First-principles data

theta-Al<sub>2</sub>O<sub>3</sub>, Si<sub>Al</sub>, charge 0, spin 1/2, on the Al site with 4 O at a mean 1.77 Å, about C1 symmetry, nucleus: O with 1 Si at 1.70 Å and 2 Al at 1.82 to 1.83 Å, 1.7 Å from the atom with the most spin
functional: r2SCAN on HSE06 geometries
remark: this charge is never the stable one
C<sub>Q</sub>(¹⁷O): 3.65 MHz
spin-up minus spin-down electron count in the atom's Voronoi cell: 0.104 electrons

monoclinic HfO<sub>2</sub>, Ta<sub>Hf</sub>–Ca<sub>Hf</sub> complex, charge -2, spin 1/2, about C1 symmetry, nucleus: O with 1 Hf at 1.98 Å, 1 Ta at 1.99 Å and 1 Ca at 2.33 Å, 1.99 Å from the atom with the most spin
functional: HSE06
remark: the sign means little, as η is near 1
C<sub>Q</sub>(¹⁷O): -1.96 MHz
quadrupole asymmetry parameter: 0.92

ordered Hf<sub>0.5</sub>Zr<sub>0.5</sub>O<sub>2</sub> (Pc, No. 7), V<sub>O</sub>–W<sub>Hf</sub> complex, polar orthorhombic phase, Hf and Zr in alternate (001) planes, charge -1, spin 1/2, on the O site with 1 Hf and 2 Zr at a mean 2.11 Å, about C1 symmetry, nucleus: O with 2 Zr at 2.02 to 2.19 Å and 1 Hf at 2.11 Å, 3.56 Å from the atom with the most spin
functional: r2SCAN on HSE06 geometries
remark: this charge is never the stable one; the ground state is unsure
C<sub>Q</sub>(¹⁷O): 1.28 MHz
spin-up minus spin-down electron count in the atom's Voronoi cell: 0.017 electrons